Calculated properties

| formula | symmetry | case | method | remark | ionization energy [eV] |
|---|---|---|---|---|---|
| potassium nitride KN3 | R-3m | (11-20) surface plane, 4.1 Å thick | SCAN+rVV10 | - | 5.41 |
| In5PAs2Sb2 (100) surface | I-4m2 | 6.6 Å thick | HSE03 | - | 4.83 |
| SrTiF6 | R-3m | (11-20) surface, 14.3 Å film | PBEsol | doubtful: this method may have relaxed the cell to another structure than the given one | 9.46 |
| wurtzite BP (10-10) surface | P63mc | 8.3 Å thick | r²SCAN | - | 5.30 |